rutile SnO2 (P42/mnm), at 5 GPa
functional: PET-OMat-S (machine-learned potential)
remark: without LO-TO splitting
highest zone-center phonon frequency: 738 cm-1
expt.: SnO2 (rutile, P42/mnm) at ambient pressure: highest zone-centre phonon 782 cm⁻¹ (single crystal, B2g)

GeSiO4 (Cmmm), -2.4% uniaxial strain along [100]
functional: GGA-PBE
energy relative to the unstrained cell: 7.878 meV/atom
uniaxial stress, positive in tension: -11.70 GPa

PdPt<sub>2</sub>NiSi<sub>4</sub> (No. 6)
functional: r2SCAN meta-GGA
density of states within about 0.2 eV of the Fermi level: 0.260 states/eV per atom

K<sub>2</sub>Cr<sub>6</sub>O<sub>13</sub> (No. 12)
functional: PBE+U
volume: 12.6 Å³/atom